1. Na2WO4 (space group I-42m): HSE12 calculated smallest valence-to-conduction band gap at the same k-point 6.918 eV
2. NiMo<sub>2</sub>W (space group I4/mmm): r²SCAN lowest ω<sub>opt</sub>(Γ) (< 0 if imaginary) 144.3 cm⁻¹
3. NbHfTi<sub>2</sub>C<sub>4</sub> (space group P4mm): r²SCAN+SOC heat of formation -0.97 eV/atom
4. RuMo (space group Pm-3m), with the lattice vectors of VRu: vdW-DF-cx calculated band-gap energy 0.00 eV [lab value: unstrained Mo0.5Ru0.5 (alloy): band gap 0 eV (a metal, no gap)]